Crystal, Space group, Case, Method, Remark, Specific surface energy [J/m²]
BaCu2As2, I4/mmm, "(101) slab, 7.9 Å thick film", PBE+D3(BJ), doubtful: it includes the strain energy of another functional's geometry, 0.90